We ran PBEsol on rescaled r2SCAN geometries on a suspended (112)-oriented film, 0.66 nm in thickness, of niobium phosphide [I41md] (asymmetric slab of 6 atomic layers, ordered O adlayer (3.4 atoms/nm²) on the Nb-terminated top surface) (remark: not checked against measurements) and found that its adsorption energy per O atom (against ½ O2, negative if bound, without zero-point energy) is -4.21 eV.
When a suspended (010)-oriented film, 1.24 nm in thickness, of titanium disilicide [Fddd] (18-atomic-layer slab, a shortest and c longest, Si termination on both sides, each cut 0.72 Å above the next Ti plane, ordered O overlayer adsorbed on the top side at a coverage of 4.9 atoms nm⁻²) is calculated with RPBE on rescaled r2SCAN geometries (remark: not checked against measurements), the adsorption energy per O atom (against ½ O2, negative if bound, without zero-point energy) is -3.71 eV.
We ran r2SCAN on rescaled PBEsol geometries on a suspended (0001)-oriented film, 1.19 nm in thickness, of cobalt [P63/mmc] (6 atomic planes, ordered array of 9.6 O adatoms per nm² on the upper surface) (remark: not checked against measurements) and found that its adsorption energy per O atom (against ½ O2, negative if bound, without zero-point energy) is -2.37 eV.